Calculations on TiO$_{2}$ (structure type: anatase) ((101) film, +3% epitaxial strain, C2/m phase, ideal anatase axes) with DFT-PBEsol (remark: the same calculation in PBEsol on the r2SCAN+rVV10 structure missed its lab check) yield an ε$_{∞}$ along a of 7.11, a high-frequency dielectric constant along b of 6.51 and an optical dielectric constant along the c axis of 6.25. With DFT (LDA), we obtain for rutile TiO2 with 2 Al for Ti and 1 O vacancy in 16 formula units (lowest arrangement found, (110) film at -2% biaxial strain, space group Fmm2, the ideal rutile cell's axes a ≤ b) (remark: the same calculation in PBEsol on the r2SCAN+rVV10 structure missed its lab check; the rutile cell can't hold a distortion that may lower it; for one orientation of the dopants) an ε$_{∞}$ along a of 6.10, a high-frequency dielectric constant along b of 6.10 and an optical dielectric constant along the c axis of 7.47. With DFT (LDA), we obtain for anatase-type TiO$_{2}$ with Sn occupying 1 of the Ti sites in 8 formula units ((101) film at +2% biaxial strain, space group Cm, the ideal anatase cell's axes) (remark: the same calculation in PBEsol on the r2SCAN+rVV10 structure missed its lab check) an ε$_{∞}$ along a of 6.53, a high-frequency dielectric constant along b of 6.26 and an optical dielectric constant along the c axis of 5.96. Calculations on perovskite SrTiO3 with 1 La for Sr and 1 N for O in 4 formula units (lowest arrangement found, stress-free, space group P1, pseudocubic axes a ≤ b ≤ c) with DFT (LDA) (remark: the same calculation in PBEsol on the r2SCAN+rVV10 structure missed its lab check) yield an ε$_{∞}$ along a of 6.56, a high-frequency dielectric constant along b of 6.55 and an optical dielectric constant along the c axis of 7.60. Calculations on anatase-type TiO$_{2}$ with Hf occupying 1 of the Ti sites in 8 formula units ((001)-oriented film under -2% biaxial strain, space group P-4, axes of the ideal anatase cell with a ≤ b) with PBEsol on r2SCAN+rVV10 geometries (remark: this method missed its lab check) yield an ε$_{∞}$ along a of 6.44, a high-frequency dielectric constant along b of 6.44 and an optical dielectric constant along the c axis of 5.78. With DFT-PBEsol, we obtain for a superlattice built from repeated rutile TiO$_{2}$/HfO$_{2}$ (110) bilayers (alternating 1 and 1 cation layers, stress-free, space group Pm, axes of the ideal rutile cell with a ≤ b) (remark: the same calculation in PBEsol on the r2SCAN+rVV10 structure missed its lab check) an ε$_{∞}$ along a of 5.37, a high-frequency dielectric constant along b of 5.37 and an optical dielectric constant along the c axis of 6.27. Calculations on Ga/Sb co-substituted rutile TiO$_{2}$ (4 Ga and 4 Sb per 8 f.u., each replacing one Ti) (stress-free P-421m cell, most stable ordering found, in the frame of the ideal rutile cell with a ≤ b) with DFT-PBEsol (remark: the same calculation in PBEsol on the r2SCAN+rVV10 structure missed its lab check; the gap is narrow, which makes responses unsure) yield an ε$_{∞}$ along a of 4.59, a high-frequency dielectric constant along b of 4.59 and an optical dielectric constant along the c axis of 4.89. Calculations on rutile TiO2 ((101) film clamped to the lattice of SnO2, space group Pc, the ideal rutile cell's axes) with PBEsol on r2SCAN+rVV10 geometries (remark: this method missed its lab check) yield an ε$_{∞}$ along a of 6.49, a high-frequency dielectric constant along b of 6.49 and an optical dielectric constant along the c axis of 8.22. Calculations on perovskite SrTiO3 with 1 La for Sr and 1 Al for Ti in 4 formula units (lowest arrangement found, (001) film at +3% biaxial strain, space group P1, pseudocubic axes a ≤ b) with DFT (LDA) (remark: the same calculation in PBEsol on the r2SCAN+rVV10 structure missed its lab check; for one orientation of the dopants) yield an ε$_{∞}$ along a of 5.52, a high-frequency dielectric constant along b of 5.56 and an optical dielectric constant along the c axis of 5.67. With DFT-PBEsol, we obtain for the rutile phase of TiO$_{2}$ ((100) film strained 25% of the way to the lattice of MoO2, space group C2, the ideal rutile cell's axes) (remark: the same calculation in PBEsol on the r2SCAN+rVV10 structure missed its lab check; its symmetry isn't settled) an ε$_{∞}$ along a of 7.11, a high-frequency dielectric constant along b of 7.22 and an optical dielectric constant along the c axis of 8.78. With PBEsol on r2SCAN+rVV10 geometries, we obtain for a superlattice built from repeated rutile TiO$_{2}$/SiO$_{2}$ (001) bilayers (P-421m phase, 2/2 cation-layer periodicity, no external stress, ideal rutile frame with a ≤ b) (remark: this method missed its lab check) an ε$_{∞}$ along a of 5.66, a high-frequency dielectric constant along b of 5.66 and an optical dielectric constant along the c axis of 6.32. Calculations on Zr-substituted Ruddlesden-Popper Sr$_{2}$TiO$_{4}$ (1 Zr on Ti sites per 4 f.u.) (fully relaxed, space group P4/m, axes of the ideal Ruddlesden-Popper cell with a ≤ b) with DFT-PBEsol (remark: the same calculation in PBEsol on the r2SCAN+rVV10 structure missed its lab check) yield an ε$_{∞}$ along a of 4.87, a high-frequency dielectric constant along b of 4.87 and an optical dielectric constant along the c axis of 4.69. Calculations on rutile-phase TiO$_{2}$ containing 1 P in place of Ti and 1 N in place of O per 8 formula units (lowest in energy of the arrangements tried, relaxed to σ$_{ij}$ = 0, P1 space group, indexed on the ideal rutile cell with a ≤ b) with DFT (LDA) (remark: the same calculation in PBEsol on the r2SCAN+rVV10 structure missed its lab check) yield an ε$_{∞}$ along a of 6.40, a high-frequency dielectric constant along b of 6.84 and an optical dielectric constant along the c axis of 8.05. Calculations on rutile TiO2 with 2 Al for Ti and 1 O vacancy in 8 formula units (lowest arrangement found, (100) film at -1% biaxial strain, space group P1, the ideal rutile cell's axes) with DFT (LDA) (remark: the same calculation in PBEsol on the r2SCAN+rVV10 structure missed its lab check) yield an ε$_{∞}$ along a of 5.69, a high-frequency dielectric constant along b of 5.58 and an optical dielectric constant along the c axis of 6.55. With DFT (LDA), we obtain for DyAlO$_{3}$ with the perovskite structure (orthorhombic Pnma, fully relaxed, pseudocubic setting with a ≤ b ≤ c) (remark: the same calculation in PBEsol on the r2SCAN+rVV10 structure missed its lab check) an ε$_{∞}$ along a of 4.07, a high-frequency dielectric constant along b of 4.20 and an optical dielectric constant along the c axis of 4.20. Calculations on a superlattice built from repeated rutile TiO$_{2}$/GeO$_{2}$ (100) bilayers (stacking: 1/3 cation planes, applied stress: none, space group: P2/m, reference axes: ideal rutile cell) with DFT-PBEsol (remark: the same calculation in PBEsol on the r2SCAN+rVV10 structure missed its lab check) yield an ε$_{∞}$ along a of 4.92, a high-frequency dielectric constant along b of 4.90 and an optical dielectric constant along the c axis of 5.72. With DFT (LDA), we obtain for perovskite-phase SrTiO$_{3}$ with 1 gallium substituted for titanium and 1 hydrogen interstitial for every 4 formula units (lowest-energy configuration found, zero stress, space group Pm, pseudocubic axes with a ≤ b ≤ c) (remark: the same calculation in PBEsol on the r2SCAN+rVV10 structure missed its lab check) an ε$_{∞}$ along a of 5.49, a high-frequency dielectric constant along b of 5.24 and an optical dielectric constant along the c axis of 5.51. With DFT-PBEsol, we obtain for SrZrO$_{3}$ with the perovskite structure ((001) epilayer with -3% biaxial strain, sp. gr. P21/m, pseudocubic a ≤ b) (remark: the same calculation in PBEsol on the r2SCAN+rVV10 structure missed its lab check) an ε$_{∞}$ along a of 4.68, a high-frequency dielectric constant along b of 4.66 and an optical dielectric constant along the c axis of 4.71. Calculations on anatase TiO2 with 1 Mg for Ti and 2 interstitial H in 8 formula units (lowest arrangement found, stress-free, space group P1, the ideal anatase cell's axes a ≤ b) with DFT-PBEsol (remark: the same calculation in PBEsol on the r2SCAN+rVV10 structure missed its lab check) yield an ε$_{∞}$ along a of 6.28, a high-frequency dielectric constant along b of 6.27 and an optical dielectric constant along the c axis of 5.43. Calculations on the Ruddlesden-Popper phase Sr$_{5}$Ti$_{4}$O$_{13}$ ((001) film at -2% biaxial strain, space group Ccce, the ideal Ruddlesden-Popper cell's axes a ≤ b) with DFT (LDA) (remark: the same calculation in PBEsol on the r2SCAN+rVV10 structure missed its lab check) yield an ε$_{∞}$ along a of 5.94, a high-frequency dielectric constant along b of 5.94 and an optical dielectric constant along the c axis of 5.63. Calculations on Ba-substituted perovskite SrTiO$_{3}$ (4 Ba on Sr sites per 8 formula units) (single SQS, fully relaxed, space group Cc, pseudocubic a ≤ b ≤ c) with PBEsol on r2SCAN+rVV10 geometries (remark: this method missed its lab check) yield an ε$_{∞}$ along a of 6.14, a high-frequency dielectric constant along b of 6.14 and an optical dielectric constant along the c axis of 6.09. Calculations on rutile-phase TiO$_{2}$ containing 2 Y in place of Ti and 1 vacant O site per 8 formula units (coherent epitaxial (101) film on IrO$_{2}$, most stable of the arrangements tested, P1 structure, in the ideal rutile frame) with PBEsol on r2SCAN+rVV10 geometries (remark: this method missed its lab check; the rutile cell is partly reconstructed) yield an ε$_{∞}$ along a of 5.70, a high-frequency dielectric constant along b of 5.61 and an optical dielectric constant along the c axis of 6.04. Calculations on a rutile cell of 8 TiO$_{2}$ formula units with 4 Ti replaced with Ga and 2 O atoms removed (lowest in energy of the arrangements tried, relaxed to σ$_{ij}$ = 0, P1 space group, indexed on the ideal rutile cell with a ≤ b) with DFT-PBEsol (remark: the same calculation in PBEsol on the r2SCAN+rVV10 structure missed its lab check; the rutile cell is probably only metastable) yield an ε$_{∞}$ along a of 5.06, a high-frequency dielectric constant along b of 5.12 and an optical dielectric constant along the c axis of 5.76. With PBEsol on r2SCAN+rVV10 geometries, we obtain for (Y, F) co-substituted perovskite SrTiO$_{3}$ (1 Y on Ti sites and 1 F on O sites per 8 formula units) (stress-free P1 cell, most stable ordering found, pseudocubic frame with a ≤ b ≤ c) (remark: this method missed its lab check) an ε$_{∞}$ along a of 5.49, a high-frequency dielectric constant along b of 5.44 and an optical dielectric constant along the c axis of 5.19. Calculations on anatase TiO$_{2}$ with 1 Ti replaced by Be plus 1 Be interstitial per 8 f.u. (energetically preferred among sampled configurations, mechanically free, P1 structure, axes a ≤ b of the anatase parent cell) with DFT-PBEsol (remark: the same calculation in PBEsol on the r2SCAN+rVV10 structure missed its lab check) yield an ε$_{∞}$ along a of 6.15, a high-frequency dielectric constant along b of 6.37 and an optical dielectric constant along the c axis of 5.53. With PBEsol on r2SCAN+rVV10 geometries, we obtain for Ruddlesden-Popper Sr$_{3}$Ti$_{2}$O$_{7}$ in which La occupies 2 of the Sr sites and Sc occupies 2 of the Ti sites in each 2-formula-unit cell (lowest arrangement found, stress-free, space group P-1, the ideal Ruddlesden-Popper cell's axes a ≤ b) (remark: this method missed its lab check) an ε$_{∞}$ along a of 4.99, a high-frequency dielectric constant along b of 5.01 and an optical dielectric constant along the c axis of 4.97. Calculations on the Ruddlesden-Popper phase Ba$_{2}$TiO$_{4}$ (fully relaxed, space group I4/mmm, axes of the ideal Ruddlesden-Popper cell with a ≤ b) with DFT (LDA) (remark: the same calculation in PBEsol on the r2SCAN+rVV10 structure missed its lab check; functionals give different space groups) yield an ε$_{∞}$ along a of 5.37, a high-frequency dielectric constant along b of 5.37 and an optical dielectric constant along the c axis of 5.07. Calculations on Hf-substituted perovskite SrTiO$_{3}$ (1 Hf on Ti sites per 4 formula units) (stress-free, space group P1, pseudocubic axes a ≤ b ≤ c) with DFT-PBEsol (remark: the same calculation in PBEsol on the r2SCAN+rVV10 structure missed its lab check) yield an ε$_{∞}$ along a of 5.58, a high-frequency dielectric constant along b of 5.58 and an optical dielectric constant along the c axis of 5.44. With DFT-PBEsol, we obtain for In/Sb co-substituted rutile TiO$_{2}$ (4 In and 4 Sb per 8 f.u., each replacing one Ti) (stress-free P-421m cell, most stable ordering found, in the frame of the ideal rutile cell with a ≤ b) (remark: the same calculation in PBEsol on the r2SCAN+rVV10 structure missed its lab check; the gap is narrow, which makes responses unsure) an ε$_{∞}$ along a of 4.78, a high-frequency dielectric constant along b of 4.78 and an optical dielectric constant along the c axis of 5.01. Calculations on rutile-type TiO$_{2}$ with 1 Ge substituted for Ti per 8 formula units ((110) epilayer with +2% strain along both in-plane directions, space group C2/m, axes as in undistorted rutile, ordered a ≤ b) with PBEsol on r2SCAN+rVV10 geometries (remark: this method missed its lab check; for one orientation of the dopants) yield an ε$_{∞}$ along a of 6.74, a high-frequency dielectric constant along b of 6.74 and an optical dielectric constant along the c axis of 8.09. With DFT (LDA), we obtain for rutile-type TiO$_{2}$ with 1 Ge substituted for Ti per 8 formula units (pseudomorphic (110) film on MoO$_{2}$, Cm symmetry, referred to the ideal rutile axes with a ≤ b) (remark: the same calculation in PBEsol on the r2SCAN+rVV10 structure missed its lab check; for one orientation of the dopants) an ε$_{∞}$ along a of 6.13, a high-frequency dielectric constant along b of 6.13 and an optical dielectric constant along the c axis of 7.76. Calculations on anatase-structured TiO$_{2}$–SnO$_{2}$ ordered as a (001) superlattice (alternating 3 and 1 cation layers, stress-free, space group P-4m2, axes of the ideal anatase cell with a ≤ b) with PBEsol on r2SCAN+rVV10 geometries (remark: this method missed its lab check) yield an ε$_{∞}$ along a of 6.11, a high-frequency dielectric constant along b of 6.11 and an optical dielectric constant along the c axis of 5.62.